gas-phase MeCp protonolysis MeCpPtMe3 + HBr → Pt(CH$_{3}$)$_{3}$Br + MeCpH, MeCpH: 1-methylcyclopentadiene | ωB97X-D3(BJ) | r(Pt–C) of the reacting bond in the first reactant 2.31 Å | Mayer bond order of the reacting Pt-C bond in the first reactant 1.36 | Hirshfeld charge q_Pt in reactant 1 0.49 e | separation between the H and Br atoms of the second reactant's reacting bond 1.42 Å | Mayer bond index for the H-Br bond that reacts in the second reactant 0.99
pre-reaction complex of the gas-phase ligand exchange Pt(CH$_{2}$CHCH$_{2}$)$_{2}$ + Ga(CH$_{3}$)$_{3}$ → Pt(CH$_{2}$CHCH$_{2}$)(CH$_{3}$) + Ga(CH$_{2}$CHCH$_{2}$)(CH$_{3}$)$_{2}$, singlet | ωB97X-D3(BJ) | Pt-C bond length (bond that breaks during the reaction) 2.13 Å | Mayer bond order for the platinum–carbon bond that undergoes cleavage in the reaction 1.79 | Ga-C bond length (bond that breaks during the reaction) 1.99 Å | Mayer bond order for the gallium–carbon bond that undergoes cleavage in the reaction 1.01 | Pt-C internuclear distance for the bond formed in going from reactants to products 3.26 Å | Pt–C Mayer BO (bond made in the reaction) 0.04